## surface reaction Al(CH3)3(ads) + RhCl(PF3)2(ads) → Al(CH3)3Cl(ads) + Rh(PF3)2(ads) on Rh(111)
RPBE//rev-vdW-DF2 results
remark: this method puts whole depositions too far uphill; a pose with a barely broken bond is lower
reaction energy (each species adsorbed separately): 0.53 eV

## acetone adsorbed on amorphous SiO2 with 4.1 F per nm², coverage 0.69 per nm², reacted: its O on 1 Si, 1 of its C on 1 O, inserted into a surface bond, and in the surface 1 Si-O bond opened
rev-vdW-DF2//r²SCAN+rVV10 results
remark: not checked against measurements; one small patch, and a learned potential made the glass; the surface is metastable, as it has a lower form; other products may be lower
reactive adsorption energy from the gas (negative if exothermic): -0.84 eV

## gaseous Ni(MeCp), name: (methylcyclopentadienyl)nickel
ωB97X-D3(BJ) results
zero-point energy: 3.009 eV

## CuAu-type IrNb, at the r2SCAN equilibrium geometry
HSE06 results
remark: the lattice has imaginary phonons at 295 K in one or more functionals
product ρλ of resistivity and mean free path (constant mean free path, along a): 5.86 ×10⁻¹⁶ Ω m²
product ρλ of resistivity and mean free path (constant mean free path, along c): 6.34 ×10⁻¹⁶ Ω m²
product ρλ of resistivity and mean free path (constant mean free path, from the conductivity's mean over directions): 6.01 ×10⁻¹⁶ Ω m²

## chlorine at the coincidence-lattice interface between the (111) face of Rh and the (001) face of TiN, 1.00 nm² of interface per solute atom, surface cell ratio 16:11, relative rotation 4.3°, residual TiN strain 2.4% / -0.8%
PBEsol results
remark: not checked against measurements; an idealized interface, with no sites tried inside the TiN
segregation energy from a substitutional site in bulk Rh (negative if bound) (most stable site): -1.72 eV

## pair of neutral H and Te atoms in vacuum, unrestricted formalism, lowest electronic state obtained
scalar-relativistic r²SCAN results
net number of unpaired spins (1.2 Å apart): 1
net number of unpaired spins (1.3 Å apart): 1
net number of unpaired spins (1.4 Å apart): 1

## the reaction CH2N* → HCN* + H* on Si-terminated Mo3Si(110)
harmonic transition-state theory on RPBE//rev-vdW-DF2 results
log10 of the forward rate constant in s⁻¹ (200 °C): 1.6
log10 of the forward rate constant in s⁻¹ (300 °C): 3.7
log10 of the forward rate constant in s⁻¹ (400 °C): 5.1
log10 of the backward rate constant in s⁻¹ (300 °C, per site at unit coverages): 10.1

## reaction 2 [AlCl3]2(g) + 1/2 [ScCl3]2(g) + 6 H2(g) → Al3Sc(s) + AlCl3(g) + 12 HCl(g)
rev-vdW-DF2 results
remark: this method missed its lab check, putting depositions too far uphill
electronic reaction energy: 14.93 eV
reaction free energy with each gas at 1 bar (200 °C): 11.76 eV
reaction free energy with each gas at 1 bar (300 °C): 11.12 eV
reaction free energy with each gas at 1 bar (400 °C): 10.48 eV

## cubic diamond (C), Au$_{\mathrm{C}}$ center, ground-state configuration in each charge state
DD-r²SCAN results
remark: the spin is unsure
lowest principal value of the elastic dipole (positive if it expands the crystal) (charge -1, Fermi level at the valence band top): 42.4 eV
middle principal value of the elastic dipole (positive if it expands the crystal) (charge -1, Fermi level at the valence band top): 42.4 eV
highest principal value of the elastic dipole (positive if it expands the crystal) (charge -1, Fermi level at the valence band top): 57.1 eV

## one Mo atom on free-standing pristine monolayer h-BN, at 6% biaxial tension
RPBE on r²SCAN+rVV10 geometries results
remark: the same calculation in r2SCAN+rVV10 missed its lab check
binding energy (at its deepest site, against the free atom, positive if bound): -0.10 eV
energy relative to the free atom (at the transition state for passing through): 3.52 eV

## NH overlayer on Cu(111), 0.9 nm² of surface per periodic cell
RPBE//rev-vdW-DF2 results
remark: the surface itself rearranges; at best metastable in rev-vdW-DF2; may be far too high, as forms that rebuild the surface were set aside
mean formation energy per adsorbate (10.0 per nm², against NH3(g) and H2(g)): 1.69 eV
mean formation energy per adsorbate (11.1 per nm², against NH3(g) and H2(g)): 1.84 eV

## wurtzite AlN co-doped with Mg (25% of cation sites) and Ta (12.5% of cation sites), (0001) film, +3% biaxial strain, one Al$_{30}$Mg$_{12}$Ta$_{6}$N$_{48}$ SQS
LDA results
remark: the same calculation in HSE06 missed its lab check
calculated band gap (counting any defect levels): 1.72 eV